* Nb$_{15}$Fe$_{16}$Sb$_{16}$ [I$\bar{4}$3m]: r2SCAN (remark: the magnetic order is undecided) largest atomic magnetic moment 1.46 μ_B, saturation magnetic polarisation J$_s$ 0.00 T, Fermi-level spin polarization magnitude 0.00 %, ferromagnetic stabilization energy relative to the lowest competing magnetic order -47 meV per magnetic atom
* YCoTiI$_7$ [P$\bar{1}$]: r2SCAN+U+rVV10 (remark: the magnetic order is undecided) largest atomic magnetic moment 2.62 μ_B, saturation magnetic polarisation J$_s$ 0.00 T, ferromagnetic stabilization energy relative to the lowest competing magnetic order -5 meV per magnetic atom
* Ag(HF)(NO$_3$) [P2$_1$2$_1$2$_1$]: HSE06 calculated E$_g$^dir 4.00 eV
* cadmium(II) telluride (CdTe) [Pbca], (100) face: r2SCAN ionization potential (IP) 5.59 eV; vs experimental value: CdTe (F-43m): ionisation energy 5.8 eV
* VNiP$_8$ [P$\bar{3}$1c], double counting: fixed, bands: r2scan, kelvin: 600: r2SCAN+DMFT at 600 K with a fixed double counting, paramagnetic DMFT spectral gap in the paramagnetic state 0.0 eV, DMFT mass enhancement 1/Z 1.50, DMFT-calculated electronic heat capacity coefficient per f.u. 18.0 mJ/(mol K²), maximum persistent local magnetic moment along one axis in the paramagnetic state (DMFT) 0.61 μ_B, largest instantaneous local magnetic moment along one axis from DMFT 1.89 μ_B
* Ti$_2$MnNiGeSi [Pmn2$_1$]: r2SCAN+rVV10 net magnetization 0.00 Bohr magnetons per atom
* Mo$_2$Se$_5$ [P1]: r2SCAN+rVV10 density 6.30 g/cm^3, energy above the lowest-energy combination of other phases 13 meV per atom, energy of cohesion 4.28 eV/atom
* Mn$_3$Au [P4/mmm]: r2SCAN density 9.70 g/cm^3, energy above the lowest-energy combination of other phases 26 meV per atom, energy of cohesion 3.51 eV/atom, total DOS at the Fermi energy 0.36 per eV per atom
* vanadium monoarsenide (VAs) [P6$_3$/mmc]: r2SCAN+rVV10 modulus of elasticity in shear 82.2 GPa, E 198 GPa
* BeCN2 [P21/c]: r2SCAN net magnetization 0.00 Bohr magnetons per atom
* RuTaO$_5$ [P4/nmm]: r2SCAN+rVV10 density 5.97 g/cm^3, energy above the lowest-energy combination of other phases 326 meV per atom, energy of cohesion 5.96 eV/atom, total DOS at the Fermi energy 0.34 per eV per atom
* Y$_9$Sb$_7$O$_{24}$ [R3m]: diffusion Monte Carlo on cohesion (with LDA's fixed nodes, against r2SCAN) DMC correction to the cohesive energy 0.00 eV/atom
* YMn2B2 [I4/mmm], (116) surface: r2SCAN workfunction 3.48 eV
* CsKFe$_2$VO$_5$(PO$_4$) [C2/m]: r2SCAN+U largest atomic magnetic moment 3.96 μ_B, saturation magnetic polarisation J$_s$ 0.00 T, ferromagnetic stabilization energy relative to the lowest competing magnetic order -29.6 meV per magnetic atom
* Cs$_3$MnI$_5$ [I4/mcm]: r2SCAN+U+rVV10 (remark: the magnetic order is undecided) net magnetization 0.56 Bohr magnetons per atom
* NbNi$_3$P$_3$ [Pmmn]: r2SCAN+rVV10 density 6.45 g/cm^3, energy above the lowest-energy combination of other phases 125 meV per atom, energy of cohesion 5.17 eV/atom, total DOS at the Fermi energy 0.39 per eV per atom